Calculated properties

With r²SCAN, we obtain for an O atom (bonded to 1 Ga and 2 Zn; 3.01 Å from the defect) at interstitial H (charge -1; as a hydroxyl; nearest metals Zn at 2.5 Å, Ga at 2.7 Å, Ga at 2.8 Å, Zn at 2.8 Å and In at 2.9 Å) in a-InGaZnO4 obtained at a quenching rate of 3 K ps⁻¹ (remark: such values missed their lab check; a learned potential made the glass; metals trap two of the electrons, and in HSE06 such forms are almost never as stable as charge +1) a quadrupole coupling C_Q of ¹⁷O of 5.40 MHz and a field-gradient asymmetry η of 0.34.